Calculated properties

- single Ru adatom on 3% biaxially tensile-strained Pt(111): DFT (PBEsol) (remark: the same calculation in r2SCAN+rVV10 missed its lab check on metal adatoms) E$_{ad}$, free-atom reference (negative for exothermic adsorption) -5.851 eV
- CoSi$_2$ (Fm$\bar{3}$m, #225), fluorite structure, uniaxial tension along [211], all other stress components relaxed: DFT (r2SCAN) (remark: past the first instability in r2SCAN) dilatation at 17.5% applied strain in tension 6.8 %, dilatation at 20% applied strain in tension 8.3 %, dilatation at 22.5% applied strain in tension 9.6 %, dilatation at 25% applied strain in tension 10.6 %, dilatation at 26.2% applied strain in tension 11.1 %, dilatation at 27.5% applied strain in tension 11.0 %